Calculated properties

splitting of surface-bound AlH(CH3)2 into surface-bound Al(CH3)2 and H on the Al/Ir-terminated (110) face of IrAl already carrying 2.9 PF3 adsorbates per square nanometer, 1.02 nm² cell
functional: rev-vdW-DF2
remark: this method puts whole depositions too far uphill; a bond is so stretched that an adsorbate may be little more than its pieces
energy of reaction with all species adsorbed separately: -0.23 eV

MgZnO2 (Pmc21) with Sb on 3.12% of the Mg sites (6.6×10²⁰ cm⁻³), ordered alloy, periodic array of neutral dopants, at the undoped r2SCAN lattice, no spin-orbit coupling
functional: r2SCAN meta-GGA
remark: the same calculation in HSE06 missed its lab check
E_F − E_V: 3.407 eV
doping-induced increase in optical bandgap: 0.756 eV
optical effective mass of electrons m*_opt: 0.514 m_0
unscreened plasma energy ħω_p: 1.33 eV

zinc-blende ZnSe, V_Zn-V_Zn complex, in its lowest form at each charge
functional: r2SCAN meta-GGA
remark: the pair may not be bound; not checked against measurements
lowest eigenvalue of the elastic dipole tensor in charge state -4, with the Fermi level at the VBM (positive for lattice expansion): -7.8 eV
intermediate principal value of the force dipole tensor (elastic dipole, positive for dilation of the crystal) in the -4 charge state, E_F at the valence band top: -7.0 eV
maximum principal elastic dipole, charge -4, E_F − E_VBM = 0 (positive for expansion): -6.8 eV

amorphous In-Zn oxide (In:Zn = 5:1), In atom (bonded to 5 O; to 4 O without the defect; 3.11 Å from the defect) at an O vacancy (charge +2; the missing O was bonded to 3 In and 1 Zn; nearest metals Zn at 2.1 Å, In at 2.4 Å, In at 2.5 Å, In at 2.6 Å and In at 3.1 Å)
functional: r2SCAN meta-GGA
remark: not checked against measurements; a learned potential made the glass; without the cell's charged background, about 0.2 eV higher per unit of positive charge; with the core hole its sign may differ
initial-state In 1s binding energy relative to the average for indium in the defect-free film: -0.11 eV
defect-induced initial-state shift in the In 1s binding energy of the same atom: -0.07 eV

β-gallium(III) oxide, technetium incorporated on the gallium sublattice, charge +1, spin 3/2, on the Ga site with 6 O at a mean 2.00 Å, about Cs symmetry, nucleus: Ga with 4 O at 1.82 to 1.89 Å, 3.36 Å from the atom with the most spin
functional: HSE06 hybrid DFT
remark: the isotropic part lacks core polarization
⁶⁹Ga isotropic hyperfine coupling: 12.4 MHz
axial hyperfine coupling constant b of ⁶⁹Ga (with A∥ = a + 2b): 1.06 MHz

the reaction Sc(CH3C(O)CHC(CH2)O)(acac)* → Sc(acac)* + CH3C(O)CHC(CH2)O* on Sc/Si-terminated ScSi(010) (axes c < a < b), acac: acetylacetonate
functional: harmonic transition-state theory on r2SCAN+rVV10//rev-vdW-DF2
remark: the same calculation in rev-vdW-DF2 missed its lab check on barriers; only an estimate, as no saddle converged
log10 of the forward rate coefficient in s⁻¹ at 200 °C: -13.1
log10 of the forward rate coefficient in s⁻¹ at 300 °C: -8.6
log10 of the forward rate coefficient in s⁻¹ at 400 °C: -5.5
log₁₀(k_−1/s⁻¹), reverse step, per site with θ = 1 for each reacting adsorbate, T = 300 °C: 6.2

bare Pt(111) slab, surface Pt atom (bonded to 9 Pt, and to Cl of the adsorbate; level with the adsorbate-free surface's top heavy atom) beside reacted SiHCl3 (split into Cl3Si (on Pt) and H (on Pt)), coverage 0.94 per nm²
functional: r2SCAN ΔSCF on r2SCAN+rVV10 geometries
remark: its lab check passed, but had no case like this; other products may be lower
E_B(Pt 4f7/2) (E_F = 0, calibrated to one experimental line): 70.86 eV
Pt 4f7/2 core-level shift with respect to the substrate line: -0.20 eV
Pt 4f7/2 CLS in the initial-state approximation, relative to the substrate peak: -0.26 eV
relaxation contribution to the Pt 4f7/2 chemical shift with respect to the substrate peak: 0.06 eV

tetragonal (P42/nmc) ZrO2 with Al on 3.12% of the cation sites and Cl on 1.56% of the anion sites, stress-free, one quasi-random Zr31AlO63Cl cell
functional: r2SCAN meta-GGA
remark: the same calculation in r2SCAN+rVV10 missed its lab check
orientationally averaged static dielectric constant, clamped cell: 56.1
lowest principal clamped static permittivity ε^S: 18.2
intermediate principal static dielectric constant (strain-clamped): 73.6
highest principal static k value at fixed strain: 76.4

pristine β-Si3N4(0001), F atom (bonded to C; F-C 1.30 Å; one of 2 alike) of intact adsorbed hexafluorobutadiene, coverage 0.67 per nm²
functional: PBEsol ΔSCF on r2SCAN+rVV10 geometries
remark: its lab check passed, but had no case like this; the surface is metastable, as it has a lower form; at best metastable, as a reacted form is lower; less sure, as electrons probably drifted into a level that the hole pulls down
F 1s BE (vs. E_vac of the adsorbate-free surface, one-point calibration to experiment): 694.92 eV

2H-moly disulfide in P63/mmc, N_S-P_S complex, 2H polytype, at the measured lattice, charge 0, C3v symmetry, atom: the defect's P, with 1 N and 3 Mo as neighbours
functional: r2SCAN meta-GGA
remark: the structure may be metastable in r2SCAN
ω_E (stiffest axis, all other atoms clamped): 332 1/cm
middle principal Einstein frequency of the atom with the rest of the lattice held fixed: 331 1/cm
Einstein wavenumber along the softest principal axis (all other atoms fixed): 319 1/cm

AlN:B,Y (4.17 and 4.17 cat%, respectively), layered hexagonal structure with the layers fixed flat, stress-free, one quasi-random Al44B2Y2N48 cell
functional: r2SCAN meta-GGA
remark: not checked against measurements
ΔE vs. wurtzite (B4): 270.1 meV per formula unit

amorphous oxide of In and Ga in the atomic ratio 1:5, Ga atom (bonded to 5 O at 1.85 to 2.10 Å), defect-free, quenched sample 6
functional: LAK on r2SCAN geometries
remark: such values missed their lab check; a learned potential made the glass
C_Q (e²qQ/h) of ⁷¹Ga: -20.5 MHz